Simulation summary

According to DFT (r2SCAN), Hf on W's site in amorphous W64B20N16 (mean over sites) (remark: not checked against measurements; a learned potential made the glass; some hops end in hardly any well; only 2 sites gave a value; sites were chosen for an easy hop of the host's atom) has an activation barrier for a jump into an adjacent vacant W site of 0.74 eV.
According to PBEsol on r2SCAN geometries, In on W's site in amorphous W4N (mean over sites) (remark: not checked against measurements; a learned potential made the glass; only 1 site gave a value; sites were chosen for an easy hop of the host's atom) has an activation barrier for a jump into an adjacent vacant W site of 0.29 eV and a Q − Q_self for the vacancy hop, with W as the self-diffusing atom (barrier difference less binding) of -1.67 eV.